{"compound": "Al2BiScO6", "space_group": "R32, no. 155", "method": "PBEsol", "calculated smallest direct gap [eV]": 2.352}
{"compound": "Ti2Cd2P3Cl3", "space_group": "C2/m, no. 12", "method": "HSE06", "calculated smallest direct gap [eV]": 1.348}